{"compound": "Ti2HfN3", "space_group": "I4/mmm", "system": "Hf_Ti^{×} center, 30-atom cell, μi = μi(pure element)", "method": "PET-OMat-S (machine-learned potential)", "formation energy E_f [eV]": -0.02}